First-principles data

1. Y2SnSe4 (R-3m): DFT-HSE06 computed least direct gap 1.54 eV, computed band gap with spin-orbit coupling 1.48 eV
2. BaMo2O7 (P21/c): DFT-r2SCAN computed least direct gap 3.75 eV
3. SnTeO4 (P21/c): r²SCAN+rVV10 computed least direct gap 1.83 eV
4. Hf2Sn4Nb2O13 (C2): DFT-HSE06 computed least direct gap 2.82 eV
5. In2RuMoSe6 (P-1): r²SCAN+rVV10 computed least direct gap 0.33 eV
6. PbY2ZrO6 (C2): DFT-HSE06 computed least direct gap 3.86 eV, computed band gap with spin-orbit coupling 3.50 eV
7. CaTcO3 (Pnma): DFT-HSE06 computed least direct gap 2.64 eV, density 5.36 g/cm³
8. SiAsS (P-1): DFT-HSE06 computed least direct gap 2.53 eV
9. Gd2NF3 (Ibam): DFT-HSE06 computed least direct gap 4.14 eV
10. NdTiTe3 (Cmcm): r²SCAN+rVV10 (remark: 4f levels left out) computed least direct gap 0.39 eV
11. Ti3MoN5 (I-4): DFT-r2SCAN computed least direct gap 0.43 eV
12. SrMnO2 (Pnma): r²SCAN+U computed least direct gap 2.28 eV
13. Ta2VO7 (C2): r²SCAN+U+rVV10 computed least direct gap 0.73 eV
14. CsTlMnCl6 (F-43m): HSEsol computed least direct gap 0.69 eV, density 3.84 g/cm³, energy above competing phases 86 meV/atom
15. WMoN4 (P-6m2): DFT-r2SCAN computed least direct gap 1.23 eV
16. Ag3CuF6 (P21/c): DFT-HSE06 computed least direct gap 2.20 eV, density 5.88 g/cm³